Compound & Space group & Theory & Result \\
\hline
NbTeSeI2 & P-1, No. 2 & G0W0 from r2SCAN (with r2SCAN's spin-orbit coupling added) & smallest direct bandgap in single-shot GW (G₀W₀) with spin–orbit effects 1.78 eV; theoretical ΔE_g (direct minus fundamental, SOC-corrected G0W0) 0.11 eV \\
MnTi4O10(211) surface & I41/a, No. 88 & the study of adsorption in HSE06 (starting from r2SCAN's structures) & adsorption energy E_ads of H2O calculated with the HSE06 hybrid functional -0.79 eV; adsorption energy E_ads of NH3 calculated with the HSE06 hybrid functional -1.29 eV; HSE06 adsorption energy difference (H2O minus NH3) 0.51 eV \\